Calculated properties

## Sc-Hf-Al compound ScHf3Al8 in P3m1
TM results
DOS within ~0.4 eV of EF: 0.411 states/eV per atom